Computed values

With transition-state theory on r²SCAN+rVV10, we obtain for MoCl5 adsorbed on pristine Si–Co–Si trilayer-terminated CoSi2(111) (slab cell with a surface area of 1.10 nm²) (remark: not checked against measurements; a lower, reacted state exists) an Ea(molecular desorption, 250 °C) in the Arrhenius rate law of 3.26 eV, a lg(A/s⁻¹) for desorption of the undissociated molecule, T = 250 °C of 18.4, a log10 of the molecular desorption rate constant in s⁻¹ at 150 °C of -20.5, a log10 of the molecular desorption rate constant in s⁻¹ at 250 °C of -13.0, a log10 of the molecular desorption rate constant in s⁻¹ at 350 °C of -8.0 and a log10 of the molecular desorption rate constant in s⁻¹ at 450 °C of -4.4.
Calculations on HfCl4 adsorbed on a full inhibitor layer of pinacolborane (bound by HBpin → BC6H12O2* + ½ H2; 2.7 per nm²), less one molecule per cell, on clean copper (111) surface (slab cell with a surface area of 1.48 nm²) with transition-state theory on r²SCAN+rVV10 (remark: not checked against measurements; the inhibitors move aside, over an unknown barrier; with estimated vibrations) yield an Ea(molecular desorption, 250 °C) in the Arrhenius rate law of 1.56 eV, a lg(A/s⁻¹) for desorption of the undissociated molecule, T = 250 °C of 16.8, a log10 of the molecular desorption rate constant in s⁻¹ at 150 °C of -1.8, a log10 of the molecular desorption rate constant in s⁻¹ at 250 °C of 1.8 and a log10 of the molecular desorption rate constant in s⁻¹ at 350 °C of 4.2.
Calculations on tricarbonyl(1,3-cyclohexadiene)ruthenium adsorbed on model ruthenium native oxide, disordered RuO2 on Ru(0001), OH density 3.8 per nm² (slab cell with a surface area of 1.57 nm²) with transition-state theory on r²SCAN+rVV10 (remark: not checked against measurements; a lower, reacted state exists; one patch of a glass that a learned potential made) yield an Ea(molecular desorption, 250 °C) in the Arrhenius rate law of 0.94 eV, a lg(A/s⁻¹) for desorption of the undissociated molecule, T = 250 °C of 17.8, a log10 of the molecular desorption rate constant in s⁻¹ at 150 °C of 6.6, a log10 of the molecular desorption rate constant in s⁻¹ at 250 °C of 8.8, a log10 of the molecular desorption rate constant in s⁻¹ at 350 °C of 10.2 and a log10 of the molecular desorption rate constant in s⁻¹ at 450 °C of 11.2.
Calculations on HfCl4 adsorbed on a full inhibitor layer of pinacolborane (bound by HBpin + H* → BC6H12O2* + H2; 1.7 per nm²), less one molecule per cell, on amorphous Si3N4 with 4.3 NH2 and 4.3 NH per nm² (1.16 nm² cell) with transition-state theory on r²SCAN+rVV10 (remark: not checked against measurements; one patch of a glass that a learned potential made; the slab has a lower form; with estimated vibrations) yield an Ea(molecular desorption, 250 °C) in the Arrhenius rate law of 2.06 eV, a lg(A/s⁻¹) for desorption of the undissociated molecule, T = 250 °C of 19.2, a log10 of the molecular desorption rate constant in s⁻¹ at 150 °C of -5.4, a log10 of the molecular desorption rate constant in s⁻¹ at 250 °C of -0.7 and a log10 of the molecular desorption rate constant in s⁻¹ at 350 °C of 2.5.
Calculations on MoCl5 adsorbed on a full inhibitor layer of acetone (bound by acetone → C3H5O* + ½ H2; 4.7 per nm²), less one molecule per cell, on clean tungsten (110) surface (slab cell with a surface area of 1.48 nm²) with transition-state theory on r²SCAN+rVV10 (remark: not checked against measurements; the inhibitors move aside, over an unknown barrier; with estimated vibrations) yield an Ea(molecular desorption, 400 °C) in the Arrhenius rate law of 2.86 eV, a lg(A/s⁻¹) for desorption of the undissociated molecule, T = 400 °C of 18.7, a log10 of the molecular desorption rate constant in s⁻¹ at 250 °C of -8.9, a log10 of the molecular desorption rate constant in s⁻¹ at 400 °C of -2.8 and a log10 of the molecular desorption rate constant in s⁻¹ at 550 °C of 1.1.
Calculations on MoF6 adsorbed on Ru(0001) with 1 ML of H in fcc hollow sites (slab cell with a surface area of 1.01 nm²) with transition-state theory on r²SCAN+rVV10 (remark: not checked against measurements; a structure isn't fully relaxed; another reaction may be faster) yield an Ea(molecular desorption, 250 °C) in the Arrhenius rate law of 0.50 eV, a lg(A/s⁻¹) for desorption of the undissociated molecule, T = 250 °C of 15.0, a log10 of the molecular desorption rate constant in s⁻¹ at 150 °C of 9.1, a log10 of the molecular desorption rate constant in s⁻¹ at 250 °C of 10.2, a log10 of the molecular desorption rate constant in s⁻¹ at 350 °C of 11.0 and a log10 of the molecular desorption rate constant in s⁻¹ at 450 °C of 11.5.
Calculations on MoF6 adsorbed on hydroxylated rutile SnO2(110), with 4.7 terminal OH and 4.7 bridging OH per nm² (1.29 nm² cell) with transition-state theory on r²SCAN+rVV10 (remark: not checked against measurements; includes a surface proton's move; sensitive to the slab's thickness) yield an Ea(molecular desorption, 250 °C) in the Arrhenius rate law of 1.22 eV, a lg(A/s⁻¹) for desorption of the undissociated molecule, T = 250 °C of 17.5, a log10 of the molecular desorption rate constant in s⁻¹ at 150 °C of 2.9, a log10 of the molecular desorption rate constant in s⁻¹ at 250 °C of 5.7, a log10 of the molecular desorption rate constant in s⁻¹ at 350 °C of 7.6 and a log10 of the molecular desorption rate constant in s⁻¹ at 450 °C of 8.9.
Calculations on HfCl4 adsorbed on a full inhibitor layer of (tert-butyl)(dimethylamino)dimethylsilane (bound by SiMe2(tBu)(NMe2) + H* → SiC6H15* + C2H7N; 2.1 per nm²) on amorphous SiO2 with 4.1 OH per nm² (1.45 nm² cell) with transition-state theory on rev-vdW-DF2//r²SCAN+rVV10 (remark: not checked against measurements; one patch of a glass that a learned potential made; the slab has a lower form; with estimated vibrations) yield an Ea(molecular desorption, 250 °C) in the Arrhenius rate law of 0.53 eV, a log10 of the molecular desorption rate constant in s⁻¹ at 150 °C of 11.4 and a log10 of the molecular desorption rate constant in s⁻¹ at 250 °C of 12.6.
With transition-state theory on optB88-vdW//r²SCAN+rVV10, we obtain for tricarbonyl(trimethylenemethane)ruthenium adsorbed on a full inhibitor layer of 3-hexyne (bound by hexyne + H* → C6H11*; 2.7 per nm²) on amorphous WO3 slab with a surface OH density of 4.1 per nm², modeling the native oxide on tungsten (slab cell with a surface area of 1.46 nm²) (remark: not checked against measurements; one patch of a glass that a learned potential made; with estimated vibrations) an Ea(molecular desorption, 250 °C) in the Arrhenius rate law of 0.77 eV, a log10 of the molecular desorption rate constant in s⁻¹ at 150 °C of 8.3, a log10 of the molecular desorption rate constant in s⁻¹ at 250 °C of 10.1 and a log10 of the molecular desorption rate constant in s⁻¹ at 350 °C of 11.3.
With transition-state theory on optB88-vdW//r²SCAN+rVV10, we obtain for Si2H6 adsorbed on buckled-dimer p(2×2) phase of the clean (100) face of germanium (slab cell with a surface area of 1.28 nm²) (remark: not checked against measurements) an Ea(molecular desorption, 250 °C) in the Arrhenius rate law of 0.47 eV, a log10 of the molecular desorption rate constant in s⁻¹ at 150 °C of 9.9, a log10 of the molecular desorption rate constant in s⁻¹ at 250 °C of 11.0, a log10 of the molecular desorption rate constant in s⁻¹ at 350 °C of 11.7 and a log10 of the molecular desorption rate constant in s⁻¹ at 450 °C of 12.2.
With transition-state theory on r²SCAN+rVV10, we obtain for tricarbonyl(1,3-cyclohexadiene)ruthenium adsorbed on a full inhibitor layer of trimethoxy(propyl)silane (bound by Si(nPr)(OMe)3 → SiC5H13O2* + CH3O*; 1.7 per nm²), less one molecule per cell, on clean TiN(100) (slab cell with a surface area of 1.78 nm²) (remark: not checked against measurements; with estimated vibrations) an Ea(molecular desorption, 250 °C) in the Arrhenius rate law of 1.09 eV, a lg(A/s⁻¹) for desorption of the undissociated molecule, T = 250 °C of 19.8, a log10 of the molecular desorption rate constant in s⁻¹ at 150 °C of 6.8, a log10 of the molecular desorption rate constant in s⁻¹ at 250 °C of 9.3 and a log10 of the molecular desorption rate constant in s⁻¹ at 350 °C of 11.0.
With transition-state theory on r²SCAN+rVV10, we obtain for H2 adsorbed on amorphous TiO2 with 4.1 OH per nm², carrying the product of O-H* + RuCp2 → O-Ru(C5H5)* + CpH (1.46 nm² cell) (remark: not checked against measurements; includes a rearrangement of the surface; one patch of a glass that a learned potential made) an Ea(molecular desorption, 250 °C) in the Arrhenius rate law of 0.30 eV, a lg(A/s⁻¹) for desorption of the undissociated molecule, T = 250 °C of 15.4, a log10 of the molecular desorption rate constant in s⁻¹ at 150 °C of 11.9, a log10 of the molecular desorption rate constant in s⁻¹ at 250 °C of 12.5 and a log10 of the molecular desorption rate constant in s⁻¹ at 350 °C of 13.0.